{"compound": "(100) orthorhombic TiNiSi surface", "space_group": "Pnma", "system": "thickness t = 9.1 Å", "method": "r2SCAN", "remark": "doubtful: it includes the strain energy of another functional's geometry", "γ_surf [J m⁻²]": 2.85}
{"compound": "(0001) MoGaSi surface", "space_group": "P3₂12", "system": "thickness t = 8.8 Å", "method": "PET-OMAD-S (machine-learned potential)", "γ_surf [J m⁻²]": 2.17}
{"compound": "(100) o-HfO₂ surface", "space_group": "Pca2₁", "system": "thickness t = 5.2 Å", "method": "MACE-MPA-0 (machine-learned potential)", "γ_surf [J m⁻²]": 0.94}
{"compound": "(112̄0) Pd₂SeTe surface", "space_group": "P6̄m2", "system": "thickness t = 4.1 Å", "method": "LDA", "remark": "doubtful: it includes the strain energy of another functional's geometry", "γ_surf [J m⁻²]": 0.62}
{"compound": "(101̄0) D019 MoCo₃ surface", "system": "thickness t = 4.4 Å", "method": "PBE", "γ_surf [J m⁻²]": 2.70}
{"compound": "(010) CuInSeS surface", "space_group": "Cc", "system": "thickness t = 4.0 Å", "method": "PET-OMat-S (machine-learned potential)", "γ_surf [J m⁻²]": 0.29}
{"compound": "(010) NiP surface", "space_group": "Pbca", "system": "thickness t = 3.4 Å", "method": "PBE", "remark": "doubtful: it includes the strain energy of another functional's geometry", "γ_surf [J m⁻²]": 0.68}
{"compound": "M'-LuTaO4", "space_group": "P2/c", "system": "(010) surface, 5.4 Å film", "method": "PBEsol", "γ_surf [J m⁻²]": 0.67}